First-principles data

a-InGaZnO (In:Ga:Zn = 3:1:1), In atom (with a share of the trapped electrons; neighbours O at 2.11, 2.17, 2.40 and 2.42 Å; nearest metal Zn at 2.57 Å; 2.39 Å from the defect) at an O vacancy holding one H (charge -1; as H on metal; the missing O was bonded to 2 In and 2 Zn; nearest metals Zn at 1.7 Å, Zn at 1.9 Å, In at 2.4 Å, Zn at 2.5 Å and Ga at 3.2 Å); DFT (r2SCAN) (remark: such values missed their lab check, which had only other elements; a learned potential made the glass; it may ionize in a larger cell; metals trap two of the electrons, and in HSE06 such forms are almost never as stable as charge +1; includes a lasting rearrangement of the glass; the sign means little, as η is near 1); ¹¹⁵In nuclear quadrupole coupling constant (C_Q): 350 MHz; quadrupole asymmetry parameter η: 0.94
In-Zn-O in the amorphous phase (In:Zn at. ratio 5:1), In atom (bonded to 6 O at 2.07 to 2.39 Å) (the lower in coupling of 2 such), melt-quench model no. 3, without defects; HSE06 on r2SCAN geometries (remark: such values missed their lab check, which had only other elements; a learned potential made the glass); ¹¹⁵In nuclear quadrupole coupling constant (C_Q): -314 MHz
a-InGaZnO (In:Ga:Zn = 4:1:1), In atom (bonded to 6 O; 3.68 Å from the defect) at an O vacancy with one H 2.9 Å away (charge -1; as H on metal; the missing O was bonded to 3 In and 1 Zn; the metals nearest to the vacant site are In at 1.9 Å, In at 2.1 Å, Zn at 2.2 Å, In at 2.2 Å and In at 3.6 Å); LAK on r2SCAN geometries (remark: such values missed their lab check, which had only other elements; a learned potential made the glass; it may ionize in a larger cell; metals trap two of the electrons, and in HSE06 such forms are almost never as stable as charge +1); ¹¹⁵In nuclear quadrupole coupling constant (C_Q): 114 MHz
In-Zn-O in the amorphous phase (In:Zn at. ratio 1:1), In atom (bonded to 5 O; 3.73 Å from the defect) at interstitial H (charge +1; as a hydroxyl; nearest metals Zn at 2.5 Å, In at 2.6 Å, In at 2.6 Å, In at 2.7 Å and In at 3.1 Å); HSE06 on r2SCAN geometries (remark: such values missed their lab check, which had only other elements; a learned potential made the glass; includes a lasting rearrangement of the glass); ¹¹⁵In nuclear quadrupole coupling constant (C_Q): 301 MHz
In-Ga-O in the amorphous phase (In:Ga at. ratio 2:1), In atom (bonded to 6 O at 2.08 to 2.41 Å), melt-quench model no. 7, without defects; DFT (r2SCAN) (remark: such values missed their lab check, which had only other elements; a learned potential made the glass); ¹¹⁵In nuclear quadrupole coupling constant (C_Q): -224 MHz; quadrupole asymmetry parameter η: 0.53
In-Ga-O in the amorphous phase (In:Ga at. ratio 3:1), In atom (bonded to 5 O; to 6 O without the defect; 2.37 Å from the defect) at an O vacancy (charge 0; the missing O was bonded to 3 In and 1 Ga; nearest metals In at 1.5 Å, In at 2.4 Å, Ga at 2.5 Å, In at 2.6 Å and In at 2.8 Å); LAK on r2SCAN geometries (remark: such values missed their lab check, which had only other elements; a learned potential made the glass; it may ionize in a larger cell; includes a lasting rearrangement of the glass); ¹¹⁵In nuclear quadrupole coupling constant (C_Q): 208 MHz
amorphous InGaZnO4 (cooled at 270 K/ps), In atom (bonded to 5 O; 2.67 Å from the defect) at interstitial H (charge +1; as a hydroxyl; nearest metals Zn at 2.3 Å, Zn at 2.6 Å, In at 2.7 Å, Ga at 2.7 Å and Zn at 2.7 Å); LAK on r2SCAN geometries (remark: such values missed their lab check, which had only other elements; a learned potential made the glass); ¹¹⁵In nuclear quadrupole coupling constant (C_Q): 344 MHz
a-InGaZnO (In:Ga:Zn = 3:2:1), In atom (bonded to 6 O; 2.81 Å from the defect) at interstitial H (charge -1; as a hydroxyl; nearest metals Ga at 2.6 Å, In at 2.7 Å, In at 2.8 Å, In at 3.0 Å and In at 3.4 Å); HSE06 on r2SCAN geometries (remark: such values missed their lab check, which had only other elements; a learned potential made the glass; it may ionize in a larger cell; metals trap two of the electrons, and in HSE06 such forms are almost never as stable as charge +1); ¹¹⁵In nuclear quadrupole coupling constant (C_Q): 261 MHz
a-InGaZnO (In:Ga:Zn = 2:1:1), In atom (bonded to 6 O; 3.81 Å from the defect) at an O vacancy holding two H (charge 0; as two H on metals; the missing O was bonded to 1 In, 2 Ga and 1 Zn; nearest metals Ga at 1.7 Å, Zn at 1.8 Å, In at 2.2 Å, Ga at 3.1 Å and In at 3.7 Å); DFT (r2SCAN) (remark: such values missed their lab check, which had only other elements; a learned potential made the glass); ¹¹⁵In nuclear quadrupole coupling constant (C_Q): -150 MHz; quadrupole asymmetry parameter η: 0.81
a-InGaZnO (In:Ga:Zn = 5:1:6), In atom (bonded to 4 O; to 5 O without the defect; 2.41 Å from the defect) at an O vacancy holding one H (charge +1; as H on metal; the missing O was bonded to 3 In and 1 Zn; nearest metals Zn at 2.0 Å, In at 2.3 Å, In at 2.4 Å, In at 2.8 Å and In at 2.8 Å); DFT (r2SCAN) (remark: such values missed their lab check, which had only other elements; a learned potential made the glass); ¹¹⁵In nuclear quadrupole coupling constant (C_Q): 277 MHz; quadrupole asymmetry parameter η: 0.25
a-InGaZnO (In:Ga:Zn = 1:4:1), In atom (bonded to 6 O at 2.08 to 2.44 Å), melt-quench model no. 7, without defects; HSE06 on r2SCAN geometries (remark: such values missed their lab check, which had only other elements; a learned potential made the glass; the sign means little, as η is near 1); ¹¹⁵In nuclear quadrupole coupling constant (C_Q): -285 MHz
amorphous In2O3 (a-In2O3), In atom (bonded to 6 O at 2.10 to 2.28 Å) (the lower in coupling of 2 such), melt-quench model no. 7, without defects; HSE06 on r2SCAN geometries (remark: such values missed their lab check, which had only other elements; a learned potential made the glass); ¹¹⁵In nuclear quadrupole coupling constant (C_Q): -170 MHz
amorphous In-Zn oxide (In:Zn = 1:3), In atom (bonded to 6 O; 2.74 Å from the defect) at interstitial H (charge -1; as a hydroxyl; nearest metals Zn at 2.3 Å, Zn at 2.5 Å, Zn at 2.7 Å, In at 2.7 Å and In at 2.7 Å); HSE06 on r2SCAN geometries (remark: such values missed their lab check, which had only other elements; a learned potential made the glass; it may ionize in a larger cell; metals trap two of the electrons, and in HSE06 such forms are almost never as stable as charge +1); ¹¹⁵In nuclear quadrupole coupling constant (C_Q): 189 MHz
In-Zn-O in the amorphous phase (In:Zn at. ratio 1:2), In atom (bonded to 5 O at 2.07 to 2.17 Å), melt-quench model no. 3, without defects; DFT (r2SCAN) (remark: such values missed their lab check, which had only other elements; a learned potential made the glass); ¹¹⁵In nuclear quadrupole coupling constant (C_Q): 120 MHz; quadrupole asymmetry parameter η: 0.48
a-InGaZnO (In:Ga:Zn = 2:1:3), In atom (bonded to 6 O; 2.63 Å from the defect) at interstitial H (charge -1; as a hydroxyl; nearest metals Zn at 2.6 Å, Zn at 2.6 Å, In at 2.6 Å, In at 2.8 Å and In at 2.8 Å); HSE06 on r2SCAN geometries (remark: such values missed their lab check, which had only other elements; a learned potential made the glass; it may ionize in a larger cell; metals trap two of the electrons, and in HSE06 such forms are almost never as stable as charge +1; includes a lasting rearrangement of the glass); ¹¹⁵In nuclear quadrupole coupling constant (C_Q): 153 MHz
amorphous In-Ga oxide (In:Ga = 1:2), In atom (with a share of the trapped electrons; neighbours O at 2.22, 2.24, 2.25 and 2.31 Å; nearest metal Ga at 2.75 Å; 1.69 Å from the defect) at an O vacancy holding one H (charge -1; as H on metal; the missing O was bonded to 1 In and 2 Ga; nearest metals Ga at 1.6 Å, In at 1.7 Å, Ga at 2.1 Å, Ga at 3.2 Å and Ga at 3.8 Å); DFT (r2SCAN) (remark: such values missed their lab check, which had only other elements; a learned potential made the glass; metals trap two of the electrons, and in HSE06 such forms are almost never as stable as charge +1); ¹¹⁵In nuclear quadrupole coupling constant (C_Q): -196 MHz; quadrupole asymmetry parameter η: 0.88
a-InGaZnO (In:Ga:Zn = 2:3:1), In atom (bonded to 5 O at 2.05 to 2.11 Å), melt-quench model no. 6, without defects; HSE06 on r2SCAN geometries (remark: such values missed their lab check, which had only other elements; a learned potential made the glass); ¹¹⁵In nuclear quadrupole coupling constant (C_Q): 212 MHz
amorphous In-Zn oxide (In:Zn = 2:1), In atom (bonded to 5 O; to 6 O without the defect; 2.81 Å from the defect) at an O vacancy holding one H (charge +1; as H on metal; the missing O was bonded to 3 In and 1 Zn; nearest metals Zn at 2.0 Å, In at 2.1 Å, In at 2.2 Å, In at 2.8 Å and In at 3.5 Å); DFT (r2SCAN) (remark: such values missed their lab check, which had only other elements; a learned potential made the glass; the sign means little, as η is near 1); ¹¹⁵In nuclear quadrupole coupling constant (C_Q): 280 MHz; quadrupole asymmetry parameter η: 0.92
a-InGaZnO (In:Ga:Zn = 3:1:2), In atom (with a share of the trapped electrons; neighbours O at 2.20, 2.28, 2.29 and 2.38 Å; H at 1.83 Å; nearest metal Ga at 2.63 Å; 1.83 Å from the defect) at an O vacancy with one H 2.8 Å away (charge -1; as H on metal; the missing O was bonded to 1 In, 1 Ga and 2 Zn; the metals nearest to the vacant site are Ga at 1.5 Å, In at 1.8 Å, Zn at 2.7 Å, Zn at 2.9 Å and Zn at 3.0 Å); LAK on r2SCAN geometries (remark: such values missed their lab check, which had only other elements; a learned potential made the glass; it may ionize in a larger cell; metals trap two of the electrons, and in HSE06 such forms are almost never as stable as charge +1); ¹¹⁵In nuclear quadrupole coupling constant (C_Q): -364 MHz; quadrupole asymmetry parameter η: 0.53
In-Ga-O in the amorphous phase (In:Ga at. ratio 1:1), In atom (bonded to 6 O; to 5 O without the defect; 3.99 Å from the defect) at an O vacancy holding one H (charge -1; as H on metal; the missing O was bonded to 3 In and 1 Ga; nearest metals Ga at 1.7 Å, In at 2.0 Å, In at 2.4 Å, In at 2.7 Å and In at 2.9 Å); LAK on r2SCAN geometries (remark: such values missed their lab check, which had only other elements; a learned potential made the glass; the structure isn't a minimum in HSE06; it may ionize in a larger cell; metals trap two of the electrons, and in HSE06 such forms are almost never as stable as charge +1); ¹¹⁵In nuclear quadrupole coupling constant (C_Q): -281 MHz
In-Ga-O in the amorphous phase (In:Ga at. ratio 1:5), In atom (bonded to 4 O at 2.02 to 2.08 Å), melt-quench model no. 8, without defects; HSE06 on r2SCAN geometries (remark: such values missed their lab check, which had only other elements; a learned potential made the glass); ¹¹⁵In nuclear quadrupole coupling constant (C_Q): 241 MHz
a-InGaZnO (In:Ga:Zn = 2:1:2), In atom (bonded to 5 O; 3.71 Å from the defect) at an O vacancy (charge +2; the missing O was bonded to 3 In; nearest metals In at 2.3 Å, In at 2.4 Å, In at 2.5 Å, Zn at 3.2 Å and In at 3.4 Å); DFT (r2SCAN) (remark: such values missed their lab check, which had only other elements; a learned potential made the glass; includes a lasting rearrangement of the glass); ¹¹⁵In nuclear quadrupole coupling constant (C_Q): -153 MHz; quadrupole asymmetry parameter η: 0.81